Computed values

r2SCAN+rVV10 run on Cs2TaSeCl5 (#107) finished: mh* (ab plane) = 2.2 m_e, effective mass of holes in the c direction = 1.4 m_e
r2SCAN run on CaZn2In2 (#139) finished: 3d orbital population per Zn atom (occupied states) = 10, EF-referenced center of mass of the occupied Zn 3d partial DOS = -7.53 eV, 5s orbital population per In atom (occupied states) = 1.3, EF-referenced center of mass of the occupied In 5s partial DOS = -5.63 eV, 5p orbital population per In atom (occupied states) = 2.8, EF-referenced center of mass of the occupied In 5p partial DOS = -2.97 eV
HSE06 run on Bi2ZnO4 (#12) finished: theoretical smallest valence-to-conduction band separation at the same k-point = 3.39 eV, theoretical electronic band gap Eg with SOC included = 2.91 eV, theoretical smallest direct gap including spin–orbit coupling (SOC) = 3.31 eV
r2SCAN+rVV10 run on Ca3AuSn3Bi2 (#189) (remark: elastically unstable) finished: ρ = 7.14 g/cm3
r2SCAN run on SrAl2Sb2O7 (R32) finished: K/G = 2.36, longitudinal elastic wave velocity (vl) = 4.88 km s⁻¹, transverse acoustic velocity = 2.54 km s⁻¹, mean acoustic wave velocity = 2.84 km s⁻¹, Debye temp. = 335 K, minimum lattice contribution to the thermal conductivity = 0.87 W m⁻¹ K⁻¹
r2SCAN run on Ca2FeRh2 (Immm) finished: magnetic moment per atom = 0.0 μB/atom
r2SCAN+U run on MgNi4CoO8 (#2) finished: second-order elastic constant C11 = 348 GPa, second-order elastic constant C12 = 93.7 GPa, second-order elastic constant C13 = 89.2 GPa, second-order elastic constant C22 = 280 GPa, second-order elastic constant C23 = 88.2 GPa, second-order elastic constant C33 = 248 GPa
r2SCAN run on Ta4CoP (#124) finished: theoretical bandgap energy = 0.0 eV
r2SCAN+U run on ZrVO4 (#13) finished: magnetic moment per atom = 0.0 μB/atom
r2SCAN run on NH4LuP2O7 (#14) finished: energy separation between the two highest valence bands = 0.00 eV
r2SCAN run on Pd13In9 (#12) finished: average Bader volume of Pd = 17.8 Å^3, average Bader volume of In = 16.8 Å^3
r2SCAN run on Zr2PtZn (#38) finished: minimum platinum–zinc bond distance d_min = 2.71 Å, minimum zirconium–platinum bond distance d_min = 2.81 Å, minimum zirconium–zinc bond distance d_min = 2.81 Å
r2SCAN run on Ca3MgNi14 (R3m) finished: theoretical bandgap energy = 0.0 eV
r2SCAN run on Pt4Cu3Al2 (#164) finished: hyperbolic window width = 0.00 eV, mean imaginary dielectric constant ε₂ due to interband transitions at wavelengths of 800 to 2500 nm = 35
r2SCAN+rVV10 run on C2H6N4NaO4P (#15) finished: 2p orbital population per C atom (occupied states) = 1.6, mean energy of the filled carbon 2p states measured from the valence band edge = -5.87 eV, 3p orbital population per P atom (occupied states) = 1.3, mean energy of the filled phosphorus 3p states measured from the valence band edge = -5.79 eV, 2p orbital population per O atom (occupied states) = 4.9, mean energy of the filled oxygen 2p states measured from the valence band edge = -2.41 eV
r2SCAN+rVV10 shifted to the HSE06 gap run on Cs2LiSrBr5 (#36) finished: direct-transition absorption onset at α = 1 × 10⁴ cm⁻¹ = 5.62 eV, theoretical absorption threshold measured from the band-gap energy = 0.12 eV, direct-transition absorption onset at α = 10 × 10⁴ cm⁻¹ = 6.59 eV, α at 589 nm (direct transitions only) = 0.00 per μm, photovoltaic efficiency limit of a 0.5 μm film from direct optical transitions = 0.0 %
r2SCAN run on Ca2ZnSnF8 (#10) finished: second-order elastic constant C46 = 7.2 GPa
r2SCAN run on NiRh5In6 (#10) finished: bulk modulus B = 164 GPa
r2SCAN+rVV10 run on Tl3Ca2TaS6 (#12) finished: theoretical bandgap energy = 0.8 eV
r2SCAN run on Mg2NiSn2 (#12) finished: interband part of Im ε(ω) at a photon energy of 3 eV = 19, interband part of Im ε(ω) at a photon energy of 5 eV = 6.4
HSE06 run on RbCuAu2S2 (#12) finished: theoretical smallest valence-to-conduction band separation at the same k-point = 2.59 eV, theoretical electronic band gap Eg with SOC included = 1.86 eV, theoretical smallest direct gap including spin–orbit coupling (SOC) = 2.45 eV
HSE06 run on LaZnFeTiO6 (#7) finished: theoretical bandgap energy = 3.8 eV
r2SCAN run on τ-Mo2Co21B6 finished: magnetic moment per atom = 0.9 μB/atom
r2SCAN+rVV10 shifted to the HSE06 gap run on KBa2LaS4 (#10) finished: theoretical absorption threshold measured from the band-gap energy = 0.69 eV, direct-transition absorption onset at α = 10 × 10⁴ cm⁻¹ = 3.39 eV, α at 589 nm (direct transitions only) = 0.00 per μm, photovoltaic efficiency limit of a 0.5 μm film from direct optical transitions = 6.4 %